Computed values

Q: What does r²SCAN give for CdGeAsP [I2₁2₁2₁] (at a temperature of 300 K)?
A: The wavenumber below which modes carry 50% of the heat in a polycrystal with 100 nm grains is 50 cm⁻¹ and the wavenumber below which modes carry 90% of the heat in a polycrystal with 100 nm grains is 127 cm⁻¹.

Task: estimate the r2SCAN with spin–orbit coupling result for valence-band holes in Sn₄GeTe₅ [I4] (remark: The undoped crystal's own electrons and holes change the coefficient by 10 μV/K or more up to 10¹⁹ per cm³ at 600 K and up to 10²⁰ at 900 K, and the second set's often at heavier doping and lower temperature too. Those values hang on the gap, and on giving electrons and holes the same relaxation time. r2SCAN usually makes a gap too narrow. HSE06 gives these bands a gap of 0.35 eV).
Answer: Seebeck coefficient at 600 K and a carrier concentration of 1e+18 cm⁻³ 140 μV/K, Seebeck coefficient at 600 K and a carrier concentration of 1e+19 cm⁻³ 296 μV/K, Seebeck coefficient at 600 K and a carrier concentration of 1e+20 cm⁻³ 176 μV/K and Seebeck coefficient at 600 K and a carrier concentration of 1e+21 cm⁻³ 62 μV/K

Task: estimate the r2SCAN+U result for alpha-calcium chromite.
Answer: mass-specific isochoric heat capacity at 298 K 0.617 kJ/(kg K)

Task: estimate the HSE06 with spin–orbit coupling result for clinosafflorite (cobalt diarsenide).
Answer: Seebeck coefficient α at 300 K without doping 108 μV/K, Seebeck coefficient α at 600 K without doping 50 μV/K and Seebeck coefficient α at 900 K without doping 27 μV/K